Sr2PtIrN2 [Pmmm]; r2SCAN; states at Fermi level with spin-orbit coupling 0.29 per eV per atom
MgCuSi [Imm2]; r2SCAN; absorption of a small sphere in water (400 to 700 nm) 9.5 μm²/μm³; absorption of a small sphere in water (700 to 1350 nm) 7.0 μm²/μm³
OsBr3Cl [Cc]; r²SCAN+rVV10; energy of formation -0.29 eV per atom
C7H8CdN4O5S [P2_1]; r²SCAN+rVV10; field gradient Vzz (Cd) -7.17 ×10²¹ V/m²; field gradient's asymmetry (Cd) 0.36; field gradient Vzz (S) -2.11 ×10²¹ V/m²; field gradient's asymmetry (S) 0.49; quadrupole coupling size (S) 3.54 MHz; highest NQR line (S) 1.84 MHz